First-principles data

## Pt₂GeSi (space group Pmma)
PET-OMat-S (machine-learned potential) results
Hill shear modulus: 46.93 GPa
Young's modulus E in the Hill approximation: 127.9 GPa

## NaLi₃I₄ (space group Pm-3m)
PBEsol results
Hill shear modulus: 12.81 GPa
Young's modulus E in the Hill approximation: 31.91 GPa
highest Γ-point phonon frequency of the simulation cell: 181.7 cm^-1
NaI–LiI mixing energy (Fm-3m endmembers as reference): 21.46 meV/atom
νH: 0.245
longitudinal sound speed in the polycrystalline material: 3.032 km/s

## GaAl₄P₅ (space group I-4m2)
MACE-MPA-0 (machine-learned potential) results
Hill shear modulus: 43.68 GPa
Young's modulus E in the Hill approximation: 113.2 GPa
single-crystal elastic constant C11: 162.1 GPa
single-crystal elastic constant C12: 40.42 GPa
single-crystal elastic constant C13: 74.76 GPa
single-crystal elastic constant C33: 128.7 GPa

## Li₂H₄O₂BrCl (space group P2₁/m)
SevenNet-0 (machine-learned potential) results
Hill shear modulus: 12.08 GPa
Young's modulus E in the Hill approximation: 31.11 GPa
highest Γ-point phonon frequency of the simulation cell: 3409 cm^-1
LiH₂OCl–LiH₂OBr mixing energy (Cmcm endmembers as reference): 1.895 meV/atom
νH: 0.288
longitudinal sound speed in the polycrystalline material: 4.270 km/s

## ScInN2 (space group P4/mmm)
SevenNet-0 (machine-learned potential) results
Hill shear modulus: 91.71 GPa
Young's modulus E in the Hill approximation: 236.1 GPa
single-crystal elastic constant C11: 314.2 GPa
single-crystal elastic constant C12: 94.51 GPa
single-crystal elastic constant C13: 136.7 GPa
single-crystal elastic constant C33: 299.1 GPa

## CdAs2 (space group I4122)
PBEsol results
Hill shear modulus: 20.33 GPa
Young's modulus E in the Hill approximation: 52.99 GPa
single-crystal elastic constant C11: 50.77 GPa
single-crystal elastic constant C12: 38.41 GPa
single-crystal elastic constant C13: 36.56 GPa
single-crystal elastic constant C33: 90.80 GPa

## Sc3In2N5 (space group Immm)
PET-MAD-S 1.6 (machine-learned potential) results
Hill shear modulus: 125.9 GPa
Young's modulus E in the Hill approximation: 309.8 GPa
νH: 0.230
longitudinal sound speed in the polycrystalline material: 7.661 km/s
S-wave velocity of the polycrystalline material: 4.538 km/s
elastic Debye temperature θD: 657.3 K

## Ga₄SbAs₃ (space group P-43m)
PET-OMat-S (machine-learned potential) results
Hill shear modulus: 35.26 GPa
Young's modulus E in the Hill approximation: 86.87 GPa
GaSb–GaAs mixing energy (F-43m endmembers as reference): 22.62 meV/atom
νH: 0.232
Vickers hardness (empirical model): 5.325 GPa
longitudinal sound speed in the polycrystalline material: 4.441 km/s

## Sc₄As₃P (space group Pm-3m)
PET-OMat-S (machine-learned potential) results
Hill shear modulus: 52.79 GPa
Young's modulus E in the Hill approximation: 131.1 GPa
highest Γ-point phonon frequency of the simulation cell: 250.9 cm^-1
ScAs–ScP mixing energy (Fm-3m endmembers as reference): 9.204 meV/atom
νH: 0.242
longitudinal sound speed in the polycrystalline material: 5.889 km/s

## InGaS₂ (space group P3m1)
MACE-MPA-0+D3(BJ) (machine-learned potential) results
Hill shear modulus: 19.43 GPa
Young's modulus E in the Hill approximation: 47.81 GPa
single-crystal elastic constant C11: 80.36 GPa
single-crystal elastic constant C12: 26.78 GPa
single-crystal elastic constant C13: 0.87 GPa
single-crystal elastic constant C33: 58.66 GPa

## Ta5NbC3N3 (space group Amm2)
PET-OMAD-S (machine-learned potential) results
Hill shear modulus: 156.7 GPa
Young's modulus E in the Hill approximation: 396.2 GPa
νH: 0.264
longitudinal sound speed in the polycrystalline material: 6.175 km/s
S-wave velocity of the polycrystalline material: 3.496 km/s
elastic Debye temperature θD: 511.2 K

## Nb₃BC (space group Pmc2₁)
PET-OMAD-S (machine-learned potential) results
Hill shear modulus: 155.4 GPa
Young's modulus E in the Hill approximation: 384.2 GPa
highest Γ-point phonon frequency of the simulation cell: 559.5 cm^-1
Nb₃B₂–Nb₃C₂ mixing energy (P4/mbm endmembers as reference): -20.92 meV/atom
νH: 0.236
longitudinal sound speed in the polycrystalline material: 7.335 km/s